hcp Y(0001) surface, film thickness 16.7 Å by DFT (PBEsol) → surface energy 1.1 J/m2
theta-Al2O3(100) surface, film thickness 5.8 Å by rigid-ion Morse (force field) → surface energy 1.7 J/m2 [observed: Al2O3 (phase not stated): mean surface energy 0.905 J/m² (face)]
zirconium titanium oxide (ZrTiO4) (C2/m), (001) surface, film thickness 14.4 Å by DFT (PBEsol) → surface energy 1.3 J/m2
rocksalt MnO(110) surface, film thickness 6.3 Å by rigid-ion Morse (force field) (remark: not the ground state) → surface energy 1.7 J/m2
MnP-type PdGe (Pnma), (010) surface, 3.6 Å film by PET-MAD-S 1.6 (machine-learned potential) → surface energy 0.9 J/m2
GaAlNP(11-20) surface (P3m1), film thickness 3.5 Å by SevenNet-l3i5 (machine-learned potential) → surface energy 0.3 J/m2
strontium boride (SrB6) (Pm-3m), (110) surface, film thickness 11.8 Å by DFT (PBEsol) → surface energy 3.1 J/m2
Cu-Mn-Sn compound Cu2MnSn (Cmcm), (001) surface, film thickness 8.6 Å by DFT (PBEsol) → surface energy 1.2 J/m2
SrZrBi2 (R-3m), (11-20) surface, 6.5 Å film by PET-OMat-S (machine-learned potential) → surface energy 0.6 J/m2
In3Ga2P4As(11-20) surface (R3m), film thickness 6.2 Å by DFT (PBEsol) (remark: doubtful: it includes the strain energy of another functional's geometry) → surface energy 0.7 J/m2
SnSeTe(11-20) surface (P3m1), film thickness 8.3 Å by PET-OMAD-S (machine-learned potential) → surface energy 0.4 J/m2
Sr-Al compound SrAl4 (I4/mmm), (100) surface, film thickness 6.6 Å by DFT (PBE) (remark: doubtful: it includes the strain energy of another functional's geometry) → surface energy 0.9 J/m2